Simulation summary

A (100)-oriented slab of sodium zinc antimonide (NaZnSb) (thickness ≈ 9 Å, Hg substituted for the outermost Zn) was studied in DFT (PBEsol), where its WF equals 3.46 eV.

Within r2SCAN meta-GGA, a Bi-for-Pb substitution in rock-salt lead monotelluride (Fm3̄m, No. 225) (site fraction 1/16) (remark: doubtful) is found to have a substitution energy of 1.16 eV.

Within PET-OMat-S (machine-learned potential), Pb substituting for Nb (next to 2 C and 4 N) in Hf2Nb2CN3 (Pm) (1 in 8) is found to have a substitution energy of 6.07 eV.

The (110) face of IrCoAl₂ (Fm3̄m, No. 225) (8.3 Å thick layer) was studied in r2SCAN meta-GGA, where its surface formation energy equals 2.22 J/m².

A neutral Sb vacancy in InAlPSb (Pmm2) (32-atom cell) was studied in DFT-LDA (remark: doubtful), where its total spin magnetic moment of the cell equals 0.235 μB and its highest spin moment of any atom equals 0.046 μB.

A neutral Mo-on-Te antisite (next to 3 W) in WMoSe3Te (P3m1) (36-atom cell) was studied in rev-vdW-DF2, where its mean radial shift ⟨Δr⟩ of the defect's first neighbours (negative if inward) equals -0.175 Å and its maximum displacement of a host atom from its unrelaxed position equals 0.189 Å.

Within r2SCAN meta-GGA, Ca₃La₃CdPb (R3̄m, No. 166) is found to have a single-crystal elastic constant C33 of 61.76 GPa, a single-crystal elastic constant C44 of 19.37 GPa, a Hill-averaged Poisson ratio of 0.246, a polycrystalline longitudinal sound velocity of 3.226 km/s, a transverse acoustic velocity vT in polycrystalline form of 1.873 km/s and an elastic-constant Debye temperature TD of 192.9 K.

The (100) surface of Li2HfO3 (C2/m) (14.0 Å film) was studied in MACE-MPA-0 (machine-learned potential), where its surface formation energy equals 0.56 J/m².

The (101̄0) face of zirconium(III) nitride (ZrN) (P6₃/mmc, No. 194) (8.2 Å thick layer) was studied in DFT (PBEsol), where its surface formation energy equals 1.76 J/m².

cubic perovskite BaRuO3 (Pm-3m) was studied in MACE-MPA-0 (machine-learned potential), where its polycrystalline longitudinal sound velocity equals 5.814 km/s, its transverse acoustic velocity vT in polycrystalline form equals 2.932 km/s and its elastic-constant Debye temperature TD equals 411.9 K.

The (110) surface of rutile GeO2 (P42/mnm) (15.7 Å film) was studied in r²SCAN+D3(BJ)-ATM, where its ionization potential (IP) equals 8.15 eV.

YScTa₂O₈ (P2, No. 3) was studied in DFT (PBEsol) (remark: doubtful), where its directionally averaged hole effective mass (harmonic mean) equals 2.747 m0.

The (100) face of ordered Si₀.₅Ge₀.₅ (I4̄m2, No. 119) (slab thickness 3.9 Å, H-passivated) was studied in PW91, where its theoretical Eg^dir equals 2.053 eV.

Within PET-OMAD-S (machine-learned potential), the (100) face of ordered Ta₀.₅Nb₀.₅N (Imm2, No. 44) (4.4 Å thick layer) is found to have a surface formation energy of 2.97 J/m².

Within SevenNet-0 (machine-learned potential), Nb₂Mn (P3̄m1, No. 164) is found to have a lowest zone-center optical phonon frequency (negative if imaginary) of 117.5 cm-1.

ordered Cd₀.₅Mg₀.₂₅Zn₀.₂₅SnO₃ (R3, No. 146) was studied in HSE06 hybrid DFT, where its theoretical energy band gap equals 2.91 eV.

An ultrathin sheet of ordered Sn₀.₅Ge₀.₅STe₀.₂₅Se₀.₇₅ was studied in DFT (PBE), where its N(E) within ~0.4 eV of EF equals 0.167 states/eV per atom and its mixing energy relative to isostructural SnGeS₂Se₂ and SnGeS₂Te₂ sheets equals -2.136 meV/atom.

An ultrathin sheet of TiPS₃ (R3̄, No. 148) (3 monolayers) was studied in r2SCAN meta-GGA (remark: doubtful), where its WF equals 4.13 eV.

TiW₅ (Cmmm, No. 65) was studied in DFT (PBE), where its N(E) within ~0.2 eV of EF equals 0.489 states/eV per atom.

Within DFT (PBEsol), a neutral vacant Cd site (site 3 of 3) in ordered Cd₀.₃₇₅Zn₀.₆₂₅S₀.₅Se₀.₅ (P1, No. 1) (cell size N_atoms = 32) (remark: doubtful) is found to have a total spin magnetic moment of the cell of 0.223 μB and a highest spin moment of any atom of 0.056 μB.

MgAg2Al (Fm-3m) was studied in PET-MAD-S 1.6 (machine-learned potential), where its E_f equals -0.16 eV atom⁻¹.

Lu substituting for Ca in cotunnite-type CaH2 (Pnma) (1 in 8) was studied in DFT (PBEsol), where its substitution energy equals 0.53 eV.

The (010) face of InGa₂N₃ (Cm, No. 8) (10.0 Å thick layer) was studied in DFT (PBE), where its mean nearest-neighbour distance equals 1.965 Å, its film thickness (nucleus to nucleus) equals 8.416 Å and its shortest nearest-neighbor distance equals 1.866 Å.

Measurements on ZrTa4C5 (Fm-3m) find a Poisson's ratio of 0.212 (298 K, about 89% dense). Within PET-OMAD-S (machine-learned potential), ZrTa₄C₅ (R3̄m, No. 166) is found to have a single-crystal elastic constant C44 of 209.7 GPa and a Hill-averaged Poisson ratio of 0.261.

Within WC, BaLa₂HfO₆ (P2₁/c, No. 14) is found to have a theoretical Eg^dir of 3.753 eV.

Measurements on bulk As2S3 (monoclinic, P21/c) find a band gap of 2.5 eV. An ultrathin sheet of orpiment (arsenious sulfide) (1-layer) was studied in HSE06@PBE, where its theoretical energy band gap equals 3.18 eV.

Within DFT (PBE), the (010) face of ordered CuGa₀.₅Al₀.₅O₂ (C2/m, No. 12) (7.4 Å thick layer) is found to have an E_vac − E_CBM of 3.88 eV.

Within vdW-DF-cx, an ultrathin sheet of ZrPtSe₂Te₂ (Pm, No. 6) (2 monolayers) (remark: doubtful) is found to have a WF of 4.94 eV.

Within DFT-LDA, a Ge-for-Sn substitution (next to 5 S and 1 Se) in a sheet of ordered SnS₁.₅Se₀.₅ (site fraction 1/12) is found to have an E_vac − E_CBM of 5.41 eV.

Within DFT (PBEsol), Hf₃Zr₂SnO₂ (C2, No. 5) (remark: doubtful: the cell and its end members may not have kept one structure) is found to have an enthalpy of mixing ΔH_mix from the P321 end members Hf₃Zr₃O₂ and Hf₃Sn₃O₂ of -10.80 meV/atom.

Within r2SCAN meta-GGA, Ag2P2Te5S (C2) (remark: doubtful: it includes the strain energy of another functional's geometry) is found to have an enthalpy of mixing ΔH_mix from the C2/m end members AgPS₃ and AgPTe₃ of 4.918 meV/atom.

An ultrathin sheet of PdNb₂S₆ (C2/m, No. 12) (2 monolayers) was studied in rev-vdW-DF2, where its cleaving energy equals 0.40 J/m².